DFT results

Au2 P4 Sr3 Zn2 (space group No. 164) by DFT-r2SCAN -> shortest Au–P bond length 2.46 Å, shortest Zn–P bond length 2.46 Å, shortest Sr–P bond length 3.11 Å
Na3TbY2Te6 (space group C2/m) by r2SCAN+rVV10 -> shortest Y–Te bond length 3.08 Å, shortest Tb–Te bond length 3.09 Å, shortest Na–Te bond length 3.21 Å
Tl3BiCl6 (space group P42/m) by r2SCAN+rVV10 -> shortest Bi–Cl bond length 2.70 Å, shortest Tl–Cl bond length 3.10 Å
Al5 Ba1 Co2 (space group No. 71) by DFT-r2SCAN -> shortest Co–Al bond length 2.27 Å, shortest Ba–Al bond length 3.52 Å
Ba1 Cl1 F4 Tl1 (space group No. 12) by DFT-r2SCAN -> shortest Tl–F bond length 2.13 Å, shortest Tl–Cl bond length 2.40 Å, shortest Ba–F bond length 2.52 Å
C14H18BrClN2 (space group No. 2) by r2SCAN+rVV10 -> shortest H–N bond length 1.04 Å, shortest C–H bond length 1.08 Å, C–C nearest-neighbor distance 1.33 Å, shortest C–N bond length 1.44 Å, shortest C–Br bond length 1.91 Å, shortest H–Cl bond length 1.97 Å
Ca2 O7 Ta2 (space group No. 36) by DFT-r2SCAN -> shortest Ta–O bond length 1.86 Å, shortest Ca–O bond length 2.32 Å
Al1 Fe14 Ge1 (space group No. 65) by DFT-r2SCAN -> Fe–Fe nearest-neighbor distance 2.45 Å, shortest Fe–Al bond length 2.50 Å, shortest Fe–Ge bond length 2.50 Å
Cu4 Rh1 Sc5 (space group No. 123) by DFT-r2SCAN -> shortest Sc–Cu bond length 2.79 Å, shortest Sc–Rh bond length 2.79 Å
Ge1 K1 Rb1 S2 Se1 (space group No. 12) by r2SCAN+rVV10 -> shortest Ge–S bond length 2.16 Å, shortest Ge–Se bond length 2.29 Å, shortest K–S bond length 3.12 Å, shortest Rb–S bond length 3.34 Å
Ba2La3Te6 (space group C2/m) by r2SCAN+rVV10 -> shortest La–Te bond length 3.24 Å, shortest Ba–Te bond length 3.45 Å
Au6 Ca2 Zn9 (space group No. 191) by DFT-r2SCAN -> shortest Au–Zn bond length 2.61 Å, Zn–Zn nearest-neighbor distance 2.69 Å, shortest Ca–Au bond length 3.10 Å
Ac2 O6 Re1 (space group No. 14) by DFT-r2SCAN -> shortest Re–O bond length 1.88 Å, shortest Ac–O bond length 2.48 Å
CaPu(BO3)2 (space group R-3) by DFT-r2SCAN -> shortest B–O bond length 1.38 Å, shortest Pu–O bond length 2.25 Å, shortest Ca–O bond length 2.37 Å
Ca4LaAg5 (space group P4/mmm) by DFT-r2SCAN -> shortest Ca–Ag bond length 3.19 Å, shortest La–Ag bond length 3.27 Å
Ga2Al (space group P4/mmm) by DFT-r2SCAN -> Ga–Ga nearest-neighbor distance 2.53 Å, shortest Ga–Al bond length 2.76 Å
Au2 Br7 Tl3 (space group No. 139) by r2SCAN+rVV10 -> shortest Au–Br bond length 2.63 Å, shortest Tl–Br bond length 3.17 Å
La2RuCu3Ga4 (space group P-4m2) by DFT-r2SCAN -> shortest Cu–Ga bond length 2.48 Å, shortest Ru–Ga bond length 2.48 Å, shortest La–Cu bond length 3.23 Å
F5 K4 Mg1 (space group No. 87) by DFT-r2SCAN -> shortest Mg–F bond length 1.99 Å, shortest K–F bond length 2.70 Å
Al1 Cs1 Cu1 F6 (space group No. 74) by DFT-r2SCAN -> shortest Al–F bond length 1.79 Å, shortest Cu–F bond length 1.90 Å, shortest Cs–F bond length 3.04 Å
CsCuThSe3 (space group Cmcm) by r2SCAN+rVV10 -> shortest Cu–Se bond length 2.45 Å, shortest Th–Se bond length 2.88 Å, shortest Cs–Se bond length 3.58 Å
Ag6 Al1 Zn4 (space group No. 63) by DFT-r2SCAN -> shortest Ag–Al bond length 2.56 Å, shortest Ag–Zn bond length 2.58 Å
Cu1 Lu1 Ra1 Se3 (space group No. 63) by r2SCAN+rVV10 -> shortest Cu–Se bond length 2.45 Å, shortest Lu–Se bond length 2.76 Å, shortest Ra–Se bond length 3.32 Å
Pt1 Rh2 Sc4 Zn1 (space group No. 166) by DFT-r2SCAN -> shortest Sc–Pt bond length 2.80 Å, shortest Sc–Rh bond length 2.80 Å, shortest Sc–Zn bond length 2.83 Å
Bi25FeO40 (space group P23) by r2SCAN+U -> shortest Fe–O bond length 1.91 Å, shortest Bi–O bond length 2.00 Å
Co1 Hf1 Ni2 (space group No. 123) by DFT-r2SCAN -> shortest Hf–Co bond length 2.58 Å, Ni–Ni nearest-neighbor distance 2.58 Å
F5 Na1 Rb1 Y1 (space group No. 15) by DFT-r2SCAN -> shortest Y–F bond length 2.16 Å, shortest Na–F bond length 2.17 Å, shortest Rb–F bond length 2.86 Å
Cd2 O6 Pt1 Pu1 (space group No. 12) by r2SCAN+U -> shortest Pu–O bond length 1.88 Å, shortest Pt–O bond length 1.97 Å, shortest Cd–O bond length 2.17 Å
C16H16N4O6S2 (space group No. 2) by r2SCAN+rVV10 -> shortest H–N bond length 1.03 Å, shortest C–H bond length 1.08 Å, C–C nearest-neighbor distance 1.36 Å, shortest O–S bond length 1.45 Å
F6 Os1 Yb1 (space group No. 225) by DFT-r2SCAN -> shortest Os–F bond length 1.99 Å, shortest Yb–F bond length 2.19 Å
P4 Ru6 U1 (space group No. 187) by DFT-r2SCAN -> shortest Ru–P bond length 2.33 Å, shortest U–P bond length 2.97 Å
Cr1 Mo6 V2 (space group No. 164) by DFT-r2SCAN -> shortest V–Mo bond length 2.64 Å, Mo–Mo nearest-neighbor distance 2.65 Å, shortest Mo–Cr bond length 2.66 Å